We ran HSE on Ba3SiSe5 (I4/mcm) and found that its calculated E_gap is 2.48 eV. Experiment gives Ba3SiSe5 (orthorhombic, Pnma) a band gap of 2.58 eV.
When Cu2 In2 Y1 Zr1 (P-6m2, #187) is calculated with GGA-PBEsol, the C33 is 108.8 GPa, the C44 is 55.56 GPa, the Poisson's ratio from the Hill-averaged bulk and shear moduli is 0.293, the longitudinal wave velocity of the polycrystalline aggregate is 4.499 km s⁻¹, the isotropic aggregate V_S is 2.434 km s⁻¹ and the elastic Debye temperature θ_D is 299.0 K.
When Ba2 Ga2 O6 Sr1 (C2/m, #12) is calculated with GGA-PBEsol, the heat of formation is -2.34 eV/atom.
We ran r²SCAN on Ag2 Cd1 Se4 Sn1 (I-42m, #121) (+3% biaxial strain in the (110) plane) and found that its strain along the (110) plane normal is -2.893 %.
We ran r²SCAN on MgTaZn2 (Fm-3m) and found that its electron-phonon coupling constant λ is 0.855 and its electron mean free path at 300 K is 2.181 nm.
We ran MACE-MPA-0 (machine-learned potential) on Mg2 Se1 Te1 (I-42d, #122) (+2.4% biaxial strain in the (001) plane, other dimensions held) and found that its E_strained − E_unstrained is 9.328 meV/atom and its mean biaxial stress (tension positive) is 1.936 GPa.
We ran optB88-vdW on ZrTiSe3S3 (Pm) and found that its heat of formation is -1.18 eV/atom.
We ran GAM on Pt2Te2Cl3F (P1) and found that its CBM effective mass is 0.58 m₀.